Relaxed structures from a DFT study of interstitial N in In3AlAs4 (P-43m)

They can include metastable forms and reference structures, such as a clean host or a free molecule. Learned potentials proposed many of the starting structures, and made any amorphous part.

A periodic cell (Al6As24In18N, charge -1), relaxed in r2SCAN+rVV10 with forces of up to 0.20 eV/Å left:
49
Lattice="-5.9727 -5.9727 5.9727 -5.9727 5.9727 5.9727 -5.9727 0 -11.9455" pbc="T T T"
As -7.474 1.432 -7.414
In -8.842 -2.81 -5.952
Al -5.954 0.075 -6.021
In -9.063 3.019 -6.01
As -10.56 1.418 -4.563
As -4.539 1.473 -4.575
As -7.316 -1.285 -4.517
As -10.159 -4.279 -4.299
In -12.012 -2.983 -3
In -6.013 -3.001 -3.016
In -9.025 0.003 -2.987
In -3.042 -0.004 -3.017
In -12.012 2.971 -3.033
In -6.044 2.98 -3.039
In -15.014 -0.031 -2.871
As -4.571 -1.471 -1.471
As -10.574 4.551 -1.477
As -10.572 -1.423 -1.42
As -7.452 1.428 -1.448
As -13.416 1.452 -1.41
Al -6.008 -0.043 -0.07
In -8.959 -2.932 0.005
Al -11.997 0.006 0.006
In -9.036 2.987 -0.041
N -16.465 0.471 0.42
As -4.547 1.339 1.321
As -1.506 -1.467 1.391
As -13.464 -1.415 1.414
As -7.402 -1.414 1.446
As -10.554 1.415 1.422
As -7.471 4.51 1.4
In -6.07 2.799 2.815
In -6.006 -3.036 2.996
In -9.024 -0.037 2.99
In -3.035 -0.038 2.97
In -14.835 0.03 3.141
As -4.676 4.318 4.336
As -7.47 -4.577 4.513
As -10.581 -1.468 4.537
As -4.587 -1.45 4.548
As -7.47 1.385 4.531
As -13.296 1.465 4.663
Al -6.02 5.783 5.791
In -8.976 -2.99 5.954
Al -11.935 -0.032 6.032
Al -6.026 -0.024 5.971
In -9.023 2.943 5.971
As -7.476 -1.404 7.42
As -10.524 1.39 7.443

A periodic cell (Al6As24In18N, charge +1), relaxed in r2SCAN+rVV10 with forces of up to 0.41 eV/Å left:
49
Lattice="-5.9727 -5.9727 5.9727 -5.9727 5.9727 5.9727 -5.9727 0 -11.9455" pbc="T T T"
In -8.953 0.077 -8.939
As -7.41 1.535 -7.307
In -9.441 2.766 -6.053
In -9.013 -2.887 -6.006
Al -5.937 0 -6.01
As -10.603 -4.393 -4.563
As -7.411 -1.382 -4.56
As -4.374 1.3 -4.614
As -10.728 1.254 -4.446
In -5.906 -2.867 -3.006
In -2.859 -0.047 -2.977
In -14.903 0.064 -2.969
In -11.956 3.068 -2.994
In -11.981 -2.853 -2.914
In -8.986 -0.025 -2.933
In -5.677 2.731 -2.907
As -10.407 4.653 -1.593
As -4.509 -1.348 -1.416
As -7.398 1.424 -1.423
As -13.398 1.558 -1.431
As -10.624 -1.312 -1.28
In -8.969 -2.952 -0.06
In -8.917 3.097 -0.091
Al -5.973 0.016 0.026
Al -12.06 0.244 0.176
N -13.37 -0.503 1.222
As -7.414 -1.425 1.4
As -1.444 -1.358 1.438
As -4.555 1.459 1.436
As -10.441 1.595 1.407
As -7.333 4.562 1.369
As -13.504 -2.257 1.452
In -14.846 0.24 2.781
In -8.934 0.075 2.916
In -5.961 -2.945 2.952
In -5.975 3.017 2.971
As -7.405 -4.466 4.526
As -10.504 -1.367 4.461
As -4.584 -1.347 4.509
As -13.314 1.51 4.471
As -7.432 1.491 4.536
In -9.027 -2.968 5.942
Al -11.932 0.046 5.922
Al -6.112 -0.048 5.944
Al -6.023 -5.887 5.984
In -8.981 3.035 5.99
As -7.496 -1.447 7.402
As -10.513 1.446 7.395
As -10.572 -1.331 10.504
